First-principles data

According to LAK on r²SCAN geometries, an O atom (bonded to 4 In; to 4 In and 1 Zn without the defect; 3.49 Å from the defect) at interstitial H (charge -1; as H on metal; nearest metals Zn at 1.6 Å, Zn at 1.8 Å, In at 2.7 Å, Zn at 3.2 Å and Zn at 3.6 Å) in amorphous InGaZnO4 (cooled at 270 K/ps) (remark: such values missed their lab check; a learned potential made the glass; the structure isn't a minimum in HSE06; usually not the lowest form at this charge) has a ¹⁷O quadrupolar coupling constant C_Q of 5.50 MHz.